According to r²SCAN+rVV10, Cs2LiAs7 in R3m has a formation energy per atom of -0.39 eV/atom. According to r2SCAN meta-GGA, α-LiFeO2-type lithium indium oxide has a magnetization M of 0.00 μB/atom. At the Boltzmann equation in r²SCAN+rVV10 level, monoclinic HgTe6 in C2, No. 5 (temperature: 300) shows an average lattice thermal conductivity at room temperature from the Boltzmann transport equation with r2SCAN of 0.77 W/mK, a 300 K lattice thermal conductivity (LTC) in the lowest-κ direction from r2SCAN Boltzmann transport calculations of 0.58 W/mK, a max-to-min anisotropy ratio of the phonon thermal conductivity at room temperature from r²SCAN BTE calculations of 1.73, a mean relative phonon linewidth at room temperature (BTE, r2SCAN) of 3.12 % and a fractional contribution of intermode tunnelling to κ_ph at room temperature from the phonon Boltzmann equation in r2SCAN of 9.66 %. At the DFT-LDA level, AgAuInSb in P3m1 shows a magnetization M of 0.00 μB/atom. According to r2SCAN meta-GGA, orthorhombic AlCa3Sb3 in Pnma, No. 62 has a V/N of 29.7 Å3/atom. According to r2SCAN meta-GGA, C14 SrMg2 in P63/mmc has a magnetization M of 0.00 μB/atom. According to r2SCAN meta-GGA, orthorhombic Nb4Zr2Hf2AgBa4Rb3O24 in Cmm2, No. 35 has a κ_ph,a (300 K, r2SCAN BTE) of 2.93 W/mK, a κ_L along b at room temperature (r2SCAN, phonon BTE) of 3.00 W/mK, a κ_L,c(300 K) from DFT (r2SCAN) + phonon BTE of 2.70 W/mK, a phonon mean free path at 50% cumulative lattice thermal conductivity at room temperature (BTE, r2SCAN) of 5.3 nm, an average LTC at room temperature excluding isotope scattering, from r2SCAN Boltzmann transport calculations of 2.89 W/mK and a four-phonon contribution to the total scattering rate of heat-carrying phonons at room temperature (BTE, r2SCAN) of 14.5 %. According to r2SCAN meta-GGA, orthorhombic NiTaGe in Pnma, No. 62 has a direction-averaged CLTE at room temperature (full QHA with r2SCAN) of 8.8 10⁻⁶/K, a r²SCAN fraction of the positive part of CTE(300 K) compensated by modes with γ_i < 0 of 0.00 % and an abs(mean α_L(300–1000 K) − 8 × 10⁻⁶/K) by r²SCAN of 1 10⁻⁶/K. According to HSE06 hybrid DFT, CrMoSe2S2 in P-6m2 has a theoretical bandgap energy of 0.22 eV. At the r2SCAN meta-GGA level, orthorhombic AlBeAsTe in Pmn21, No. 31 shows a theoretical minimum direct band gap of 2.01 eV. At the r²SCANh level, ZnBe4(CN2)5 in C2 shows a magnetization M of 0.00 μB/atom. According to r²SCAN+rVV10, Rb2NaSbSeS3 in Cm has a formation energy per atom of -1.02 eV/atom. According to r²SCAN, at 300 K with vibrations, orthorhombic Re8WC in Pmn21, No. 31 has a V(300 K) from r2SCAN with phonon contributions of 13.97 Å3/atom. At the r²SCAN+rVV10 level, tetragonal vanadium pentoxide in P4/n, No. 85 shows a compression modulus of 41 GPa. Measurements on V2O5 (Pmmn) find a bulk modulus of 50 GPa. According to r²SCAN+rVV10, LuInN2 in R-3m (temperature: 300) has a κ_L,c(300 K) from DFT (r2SCAN) + phonon BTE of 13.43 W/mK. According to r²SCAN+D4, trigonal tungsten sulfoselenide in P-3m1, No. 164 has a formation energy per atom of -0.76 eV/atom. According to r2SCAN meta-GGA, LiLa2O3 in Immm (remark: the magnetic order is undecided) has a maximum magnetic moment on an individual atom of 0.05 Bohr magnetons, a magnetic polarization J of 0.08 T and an absolute DOS spin polarization at E_F of 7 %. According to r²SCAN+rVV10, tetragonal TiZr2GeO8 in I-4, No. 82 has a G-modulus of 52 GPa and a modulus of elasticity of 145 GPa. At the HSE06 hybrid DFT level, trigonal Bi2Mn2Sr in P-3m1, No. 164 shows a formation energy per atom of -0.55 eV/atom. According to r2SCAN meta-GGA, rhombohedral Ge3Te2O12 in R-3, No. 148 has a V/N of 14.0 Å3/atom. At the G₀W₀@r²SCAN level, HfTi3O8 in P-1 shows a theoretical G0W0 direct quasiparticle gap of 4.23 eV. At the HSE06 hybrid DFT level, Mg2PdO4 in Cmmm shows a theoretical bandgap energy of 3.40 eV. At the HSE06 hybrid DFT level, monoclinic Al4AgNaK2S8 in P21/c, No. 14 shows a theoretical bandgap energy of 3.82 eV. At the r2SCAN meta-GGA level, LiHfS2 in Fd-3m shows a magnetization M of 0.00 μB/atom. According to r²SCAN+rVV10, MgIn in P4/mmm has a current spin polarization P (majority minus minority) of 0.00 %, an rms group velocity of electrons at the Fermi energy of 14.78 10⁵ m/s, a smallest unscreened plasma frequency for any polarisation direction of 9.13 eV, a ρ × λ of 8.3 10⁻¹⁶ Ω m², a minimum ρλ over the transport axes of 8.1 10⁻¹⁶ Ω m² and a resistivity scaling figure of merit ρ_0 × λ (worst axis) of 8.8 10⁻¹⁶ Ω m². According to r2SCAN meta-GGA, TaCuP2 in I-42d has a V/N of 20.0 Å3/atom. At the strained cells' levels (r²SCAN, without spin-orbit coupling) level, monoclinic IrSbAs in P21/c, No. 14 (temperature: 600, bands: hse06, carriers: holes, doping: 19) shows a hole deformation potential of 1.9 eV. At the HSE06 hybrid DFT level, pyrochlore thallium niobate shows a theoretical minimum direct band gap of 1.98 eV, a theoretical band gap in the presence of spin-orbit coupling of 0.94 eV, a ρ of 7.61 g/cm3 and an energy above the lowest-energy combination of other phases of 42 meV atom⁻¹. According to r2SCAN meta-GGA, orthorhombic Cu5Te4 in Pmm2, No. 25 has an rms group velocity of electrons at the Fermi energy of 6.23 10⁵ m/s, an ω_p,a of 4.94 eV, an ω_p,b of 4.95 eV and a plasma frequency along the c axis of 0.92 eV. At the HSE06+D3 level, (S12)(CO2) in C2/m shows a theoretical bandgap energy of 3.25 eV. At the r²SCAN, quasi-harmonic to first order level, cubic Co4TaHf in F-43m, No. 216 shows a direction-averaged linear expansion coefficient α_L(300 K) computed with the r2SCAN functional of 8.2 10⁻⁶/K, a mean α_L (r²SCAN, 300–1000 K) of 8.5 10⁻⁶/K, a mode-averaged Grüneisen parameter at room temperature calculated with the r²SCAN functional of 1.63 and a r2SCAN thermal pressure coefficient at room temperature of 4.89 MPa/K. According to r2SCAN meta-GGA, tetragonal Th2Si in I4/mcm, No. 140 has a magnetization M of 0.00 μB/atom.